[r2SCAN+rVV10] OH-containing amorphous SiO2 (OH/Si molar ratio 1/6, cell composition Si36O75H6), one NO molecule, at one cell's bottleneck, in a ring of 10 Si and 10 O atoms, centred 2.34 Å from the nearest atom of the undisturbed glass, closest contact N to O 2.51 Å (remark: not checked against measurements; the glass is a bond-switching model; the search can miss sites where the gas takes an electron or reacts): gas permeation barrier, taken as the maximum insertion energy along the easiest path through the glass with respect to the free gas = 0.18 eV, diffusion barrier (highest point on the lowest-barrier path through the glass, relative to the lowest-energy site) = 0.54 eV, zero-point energy correction to the permeation barrier = 0.04 eV
[rev-vdW-DF2 on r2SCAN+rVV10 geometries] In2O3 with an amorphous structure, one He atom, at one cell's bottleneck, in a ring of 4 In and 4 O atoms, centred 1.41 Å from the nearest atom of the undisturbed glass, closest contact He to In 2.17 Å (remark: not checked against measurements; a learned potential made the glass; bonds of the glass change): gas permeation barrier, taken as the maximum insertion energy along the easiest path through the glass with respect to the free gas = 1.48 eV, diffusion barrier (highest point on the lowest-barrier path through the glass, relative to the lowest-energy site) = 1.22 eV
[PBE0-D3(BJ) on r2SCAN+rVV10 geometries] amorphous La2Si2O7, one triplet O2 molecule, at one cell's bottleneck, in a ring of 4 La and 4 O atoms, centred 1.38 Å from the nearest atom of the undisturbed glass, closest contact O to O 2.40 Å (remark: not checked against measurements; a learned potential made the glass; bonds of the glass change; the search can miss sites where the gas takes an electron or reacts): gas permeation barrier, taken as the maximum insertion energy along the easiest path through the glass with respect to the free gas = 1.90 eV, diffusion barrier (highest point on the lowest-barrier path through the glass, relative to the lowest-energy site) = 1.24 eV
[r2SCAN+rVV10] amorphous ZrSiO4, one triplet O2 molecule, at one cell's bottleneck, in a ring of 3 Zr, 2 Si and 5 O atoms, centred 1.95 Å from the nearest atom of the undisturbed glass, closest contact O to O 2.35 Å (remark: not checked against measurements; a learned potential made the glass; bonds of the glass change; the search can miss sites where the gas takes an electron or reacts): gas permeation barrier, taken as the maximum insertion energy along the easiest path through the glass with respect to the free gas = 1.60 eV, diffusion barrier (highest point on the lowest-barrier path through the glass, relative to the lowest-energy site) = 1.57 eV, zero-point energy correction to the permeation barrier = 0.06 eV
[r2SCAN on r2SCAN+rVV10 geometries] MgSiO3 with an amorphous structure, one triplet O2 molecule (remark: not checked against measurements; a learned potential made the glass; the search can miss sites where the gas takes an electron or reacts; in some cells a lower path may be missing, or counted from a lower form of the glass, or the gas is partly an ion, which semilocal DFT favours): median activation energy of permeability for 5 model cells (peak of the lowest-barrier path across the glass, gas-phase reference) = 2.91 eV, 5-cell median of the bottleneck energy on the easiest diffusion path through the glass, relative to the most stable site = 2.35 eV